* monoclinic (P21/c) HfO2 with S on 3.12% of the anion sites, stress-free, Hf32O62S2 cell: r2SCAN+rVV10 theoretical density 10.185 g cm⁻³, effective phonon frequency of the polar modes 333 1/cm
* Rh [#225], randomly placed Ta atoms on Rh sites, concentration of 12.0 per 100 host sites: PBEsol calculated density 13.4 g cm⁻³, (V − V_perfect)/V_perfect at equal number of lattice sites (uncertainty ≥ 0.5 pp) 3.2 %
* Y–Ce co-doped polar o-phase HfO2 (Pca2_1) with Y on 6.25% and Ce on 3.12% of cation sites, compensated by vacancies on 1.56% of O sites, zero external stress, random alloy modelled by one Hf29Y2CeO63 SQS: r2SCAN+rVV10 theoretical density 10.017 g cm⁻³, effective phonon frequency of the polar modes 301 1/cm
* solid Sm(C2H12B2N)3(thf) (C2H12B2N has SMILES [BH3-][N+]([BH3-])(C)C), molecular crystal, space group Pca21, 8 formula units per primitive cell: rev-vdW-DF2 crystal density 1.297 g cm⁻³, smallest lattice constant 10.259 Å, second largest of the lattice parameters a, b and c 20.337 Å, greatest of the three unit-cell edge lengths 21.493 Å
* Al–Gd co-doped polar o-phase HfO2 (Pca2_1) with Al on 6.25% and Gd on 6.25% of cation sites, compensated by vacancies on 3.12% of O sites, zero external stress, random alloy modelled by one Hf28Al2Gd2O62 SQS: r2SCAN+rVV10 (remark: the polar phase is strongly distorted) theoretical density 9.933 g cm⁻³, effective phonon frequency of the polar modes 252 1/cm
* wurtzite AlN with In on 8.33% of the cation sites and Gd on 8.33% of the cation sites, stress-free, one quasi-random Al40In4Gd4N48 cell: r2SCAN+rVV10 theoretical density 4.342 g cm⁻³, effective polar optical phonon frequency in the plane normal to c 610 1/cm, effective polar phonon frequency for E ∥ c 553 1/cm
* tetragonal (P42/nmc) Hf0.5Zr0.5O2:K with K at a cation-site fraction of 6.25% and compensating V_O at an O-site fraction of 4.69%, zero external stress, random alloy modelled by one Hf15Zr15K2O61 SQS: r2SCAN+rVV10 (remark: the tetragonal cell is distorted, and is tetragonal only on average) theoretical density 7.847 g cm⁻³, effective phonon frequency of the polar modes 251 1/cm
* solid Pd(C11H21N2)2 (C11H21N2 has SMILES CC(=CC(C)=NC(C)C)[N-]C(C)C), P-1 phase, molecular solid, 2 formula units in each primitive cell: rev-vdW-DF2 crystal density 1.357 g cm⁻³
* t-phase Hf0.5Zr0.5O2 (space group P42/nmc) with 6.25 cation% Zn and 6.25 cation% W, zero external stress, random alloy modelled by one Hf14Zr14Zn2W2O64 SQS: r2SCAN+rVV10 (remark: the tetragonal cell is distorted, and is tetragonal only on average) theoretical density 8.219 g cm⁻³
* ScSi [#63], randomly placed Si vacancies, 6.2 per 100 lattice sites, i.e. 12% of the Si sublattice, ferromagnetic initialization: PBEsol (remark: from only two cells; relaxed without spin) calculated density 3.31 g cm⁻³, (V − V_perfect)/V_perfect at equal number of lattice sites (uncertainty ≥ 0.5 pp) -1.2 %
* NiAl [#221], randomly placed Pd atoms on Ni sites, 25.0 defects per 100 lattice sites, i.e. 50% of the Ni sublattice: PBEsol calculated density 7.03 g cm⁻³, (V − V_perfect)/V_perfect at equal number of lattice sites (uncertainty ≥ 0.5 pp) 10.9 %
* RhAl [#221], randomly placed Ti atoms on Al sites, 11.8 defects per 100 lattice sites, i.e. 24% of the Al sublattice: PBEsol calculated density 8.30 g cm⁻³, (V − V_perfect)/V_perfect at equal number of lattice sites (uncertainty ≥ 0.5 pp) 2.9 %
* Al3Sc [#221], randomly placed Ga atoms on Al sites, 25.0 defects per 100 lattice sites, i.e. 33% of the Al sublattice: PBEsol calculated density 4.18 g cm⁻³, (V − V_perfect)/V_perfect at equal number of lattice sites (uncertainty ≥ 0.5 pp) -1.2 %
* Al [#225], randomly placed Mg atoms on Al sites, concentration of 12.0 per 100 host sites: PBEsol calculated density 2.63 g cm⁻³, (V − V_perfect)/V_perfect at equal number of lattice sites (uncertainty ≥ 0.5 pp) 3.9 %
* tetragonal (P42/nmc) HfO2:Sc with Sc at a cation-site fraction of 12.5% and compensating V_O at an O-site fraction of 3.12%, in-plane cell vectors of the polar phase's (001) plane scaled by 0% biaxial strain, own orientation of lowest energy, one special quasi-random Hf28Sc4O62 cell: r2SCAN+rVV10 (remark: the tetragonal cell is distorted, and is tetragonal only on average) theoretical density 9.676 g cm⁻³, effective phonon frequency of the polar modes 250 1/cm
* solid C8H20Sb2 (SMILES C[CH2][Sb]([CH2]C)[Sb]([CH2]C)[CH2]C), P21/c phase, molecular solid, 4 formula units in each primitive cell: rev-vdW-DF2 (remark: the crystal's bond lengths may be wrong, to judge by measurements; the crystal's structure is less sure, from a coarse mesh) crystal density 2.025 g cm⁻³, cell edge length parallel to the unique axis 15.921 Å
* solid Ag4(C6H14PSSe)4 (C6H14PSSe has SMILES CC(C)P(=S)([Se-])C(C)C), disordered molecular crystal modeled as ordered, space group P21/c, 4 formula units in the primitive cell: rev-vdW-DF2 crystal density 2.175 g cm⁻³, cell edge length parallel to the unique axis 16.434 Å
* Co2Si [Pnma], randomly placed Co atoms on Si sites, 3.1 per 100 lattice sites, or 9% of the Si sites, begun with parallel moments: PBEsol calculated density 8.03 g cm⁻³, (V − V_perfect)/V_perfect at equal number of lattice sites (uncertainty ≥ 0.5 pp) 0.3 %
* solid Eu(C2H12B2N)3(thf) (C2H12B2N has SMILES [BH3-][N+]([BH3-])(C)C), molecular crystal, space group Pca21, 8 formula units per primitive cell, an ordered model of a disordered crystal: rev-vdW-DF2 crystal density 1.306 g cm⁻³, smallest lattice constant 10.248 Å, second largest of the lattice parameters a, b and c 20.318 Å, greatest of the three unit-cell edge lengths 21.457 Å
* CuAl2 [#140], randomly placed Hf atoms on Al sites, 2.9 defects per 100 lattice sites, i.e. 4% of the Al sublattice: PBEsol (remark: many defects may have changed form on relaxing) calculated density 4.95 g cm⁻³, (V − V_perfect)/V_perfect at equal number of lattice sites (uncertainty ≥ 0.5 pp) 0.8 %
* Zr2Si [#140], randomly placed Zr vacancies, 6.2 per 100 lattice sites, i.e. 9% of the Zr sublattice, ferromagnetic initialization: PBEsol (remark: from only one cell; not fully relaxed; relaxed without spin) calculated density 5.77 g cm⁻³, (V − V_perfect)/V_perfect at equal number of lattice sites (uncertainty ≥ 0.5 pp) -1.7 %
* tetragonal (P42/nmc) ZrO2:Al with Al at a cation-site fraction of 12.5% and compensating V_O at an O-site fraction of 3.12%, in-plane cell vectors of the polar phase's (111) plane scaled by +2% biaxial strain, own orientation of lowest energy, one special quasi-random Zr28Al4O62 cell: r2SCAN+rVV10 (remark: the tetragonal cell is distorted, and is tetragonal only on average) theoretical density 5.588 g cm⁻³, effective phonon frequency of the polar modes 270 1/cm